First-principles data

SnSi7 [P-43m], In substituting for Si (next to 4 Si), 1 in 28
functional: DFT-r2SCAN
remark: doubtful
ΔE<sub>sub</sub>: 0.80 eV

Li<sub>2</sub>LuCl<sub>5</sub> [I4/m]
functional: DFT-PBE
remark: doubtful: it includes the strain energy of another functional's geometry
E<sub>form</sub>: -1.98 eV/atom

TiMoSi<sub>4</sub> [P2/c], (001)-oriented surface, d<sub>slab</sub> = 8.9 Å
functional: DFT-PBEsol
work function Φ: 4.81 eV

Cd<sub>3</sub>Br<sub>4</sub>Cl<sub>2</sub> [P-1]
functional: LDA (VWN)
remark: doubtful
directional harmonic mean hole mass ⟨1/m<sub>h</sub>*⟩⁻¹: 1.163 m₀

MoSeS, 2D sheet
functional: GFN1-xTB (tight binding)
remark: doubtful: the cell and its end members may not have kept one structure
mixing energy relative to isostructural MoS<sub>2</sub> and MoSe<sub>2</sub> sheets: -14.53 meV per atom

TaNbO5 [Pm], Cl substituting for O (next to 2 Ta), 1 in 20
functional: vdW-DF2
remark: doubtful: it includes the strain energy of another functional's geometry
ΔE<sub>sub</sub>: 3.42 eV

FePTe<sub>3</sub> [R-3], 2D sheet, 1L
functional: rev-vdW-DF2
valence band maximum below the vacuum level: 4.93 eV

LaYTa2O8 [C2]
functional: DFT-PBEsol
lattice parameter along the a axis: 7.056 Å
lattice constant b: 11.13 Å
unit-cell edge length c: 5.085 Å